According to DFT-r2SCAN, Cr2NiRh in #123 has a principal component of the electric field gradient at the chromium site of 1.15 ×10²¹ V/m², a η of the EFG at Cr of 0.49, a Cr NQCC (absolute value) of 4.19 MHz, a position of the highest-frequency peak in the chromium NQR spectrum of 2.18 MHz, a principal component of the electric field gradient at the nickel site of 0.55 ×10²¹ V/m² and a η of the EFG at Ni of 0.00.

At the r2SCAN+rVV10 level, CaO6Se2Tl2 in #12 shows a m_e*[010] of 0.52 m₀, a m_e* (3° from [100]) of 0.74 m₀ and an electron effective mass m_e* at 3° from the (001) normal of 1.4 m₀.

At the DFT-r2SCAN level, CaNi2As2 in I4/mmm shows an interband contribution to ε_2 at 0.5 eV of 36, an interband contribution to ε_2 at 0.75 eV of 19, an interband contribution to ε_2 at 1 eV of 12, an interband contribution to ε_2 at 1.25 eV of 19, an interband contribution to ε_2 at 1.5 eV of 14 and an interband contribution to ε_2 at 2 eV of 15.

At the r2SCAN with spin–orbit coupling level, Mg3S2Se in #71 shows a magnitude of the valence-band spin splitting of 0.00 meV, a valence-band spin-splitting coefficient α of 0.00 eV Å, a spin-splitting energy ΔE (CB) of 0.00 meV and a conduction-band spin-splitting constant α of 0.00 eV Å.

At the r2SCAN+U level, LiFeP2O7 in C2 shows an average QTAIM charge of Li of 0.93 e, an average QTAIM charge of Fe of 2.07 e, an average QTAIM charge of P of 3.90 e and an average QTAIM charge of O of -1.54 e.

At the DFT-r2SCAN level, AlMg2Zn2 in #127 shows an atomic volume of 18 A^3/atom.

According to DFT-r2SCAN, BaIr3Zn2 in P6/mmm has an average spin moment per Ir atom including induced moments of 0.25 Bohr magnetons.

According to DFT-r2SCAN, Ca2Rh3 in Cmce has a formation energy from the elements of -0.4 eV atom⁻¹.

According to DFT-r2SCAN, LaNi3Al9 in R32 has a ρλ figure of merit along the worst transport axis of 32.7 ×10⁻¹⁶ Ω m².

At the r2SCAN+U level, K3Ag2NiF9 in P-3m1 shows a computed band gap E_g of 0.0 eV.

At the r2SCAN+rVV10 level, Ac3CeCs3S8 in #166 shows a Cs 5p electron count per atom (filled states) of 6.0, a Cs 5p-band center vs. VBM (occupied states) of -7.36 eV, a Ce 5d electron count per atom (filled states) of 2.1, a Ce 4f electron count per atom (filled states) of 1.0, a Ce 4f-band center vs. VBM (occupied states) of -0.37 eV and an Ac 6d electron count per atom (filled states) of 1.7.

At the DFT-r2SCAN level, AuRh2Zn9 in #123 shows a volume-specific absorption cross-section σ_abs/V of a small sphere in H₂O (400–700 nm) of 21 μm²/μm³ and a volume-specific absorption cross-section σ_abs/V of a small sphere in H₂O (700–1350 nm) of 2.8 μm²/μm³.

According to r2SCAN+rVV10, CdILiTe in #160 has an electron effective mass m* of 0.17 m₀.

According to DFT-r2SCAN, Co2Hf3Si3 in #63 has an abs(m_spin) on Co (SOC) of 0.69 Bohr magnetons and a net spin magnetic moment including spin–orbit interaction of 1.37 μB per formula unit.

According to DFT-r2SCAN, PdTa4W3 in #47 has a plasma frequency ω_p of 4.56 eV, a root-mean-square Fermi velocity of 4.18 ×10⁵ m/s, a resistivity–mean free path product (ρλ) of 11.6 ×10⁻¹⁶ Ω m², a minimum plasma frequency of 4.38 eV, a Drude plasma energy (maximum over directions) of 4.85 eV and a figure of merit ρλ along the optimal transport axis of 9.32 ×10⁻¹⁶ Ω m².

According to DFT-r2SCAN, Ba2IrSr6 in #225 has a magnetization M of 0.1 Bohr magnetons per atom.

According to r2SCAN+rVV10 shifted to the HSE06 gap, C12H12CuN2O6S in #15 has a long-wavelength refractive index of 1.77, an ε_∞ of 3.13, a refractive index at 589 nm of 1.81, a double refraction at long wavelengths of 0.404, an optical birefringence at 589 nm of 0.460 and a constringence of 23.

According to DFT-r2SCAN, Co3Ga5Mg2 in #15 has a ρλ figure of merit along the worst transport axis of 35.2 ×10⁻¹⁶ Ω m².

According to r2SCAN+U, Cs2F6RbTi in #2 has a Weiss temperature of -0.27 K.

According to DFT-r2SCAN, Al3Ca2Ir in #194 has a λ at the reflectance dip of 550 nm and a reflectance at the dip of 49 %.

At the DFT-r2SCAN level, MnNi12Ga3 in P4/mmm shows a principal component of the electric field gradient at the manganese site of 0.06 ×10²¹ V/m², a η of the EFG at Mn of 0.00, a Mn NQCC (absolute value) of 0.447 MHz and a position of the highest-frequency peak in the manganese NQR spectrum of 0.134 MHz.

According to DFT-r2SCAN, Ga3PtSc2 in #156 has a computed band gap E_g of 0.0 eV.

According to r2SCAN+rVV10, Sb(SO4)(OH)·H2O in P21/c has an atomic volume of 11 A^3/atom.

At the DFT-r2SCAN level, LaAu2Sn in Fm-3m shows a bare Drude plasma energy of 6.23 eV, a lowest plasmon energy of 12.43 eV, a plasmonic FOM (−Re ε/Im ε) at 633 nm of 0.96, a solar absorptance at zero transmittance of 31 %, a daylight transmission at 10 nm thickness of 43 % and a mean ε2 over 800–2500 nm (interband only, no Drude term) of 40.

According to DFT-r2SCAN, FePt3V2 in #65 has an elastic tensor component C44 of 144 GPa, an elastic tensor component C55 of 132 GPa and an elastic tensor component C66 of 194 GPa.

According to DFT-r2SCAN, Bi2InZr6 in #189 has a bare Drude plasma energy of 2.07 eV, a minimum unscreened ħω_p over polarizations of 1.46 eV, a lowest plasmon energy of 15.95 eV, a plasmonic FOM (−Re ε/Im ε) at 633 nm of 0.29, a solar absorptance at zero transmittance of 46 % and a daylight transmission at 10 nm thickness of 33 %.

According to DFT-HSE06, TlFeO2Br2 in Pmm2 has a computed band gap E_g of 2.4 eV.

According to r2SCAN+rVV10, C24H24MnN6O10 in #2 has an electron DOS mass m_de of 2.2 m₀, an effective conduction band density of states (300 K) of 8e+19 cm⁻³, a splitting between the lowest CB and the next like-spin CB of 0.10 eV, an opposite-spin CB edge relative to the overall CB minimum of 0.10 eV, an effective hole mass for density of states calculations of 14 m₀ and a N_v at 300 K of 1.3e+21 cm⁻³.

At the DFT-r2SCAN level, CrNi in #123 shows an atomic volume of 12 A^3/atom.

At the r2SCAN+rVV10 level, Ge2S5 in P-1 shows an average QTAIM charge of Ge of 1.37 e and an average QTAIM charge of S of -0.55 e.

According to r2SCAN+U, Na2FeRhO4 in P2/m has an atomic volume of 11 A^3/atom.

According to r2SCAN+U shifted to the HSE06 gap, NiO6ReSr in #5 has a long-wavelength refractive index of 2.26, an ε_∞ of 5.12, a refractive index at 589 nm of 2.41, a double refraction at long wavelengths of 0.265, an optical birefringence at 589 nm of 0.353 and a constringence of 9.6.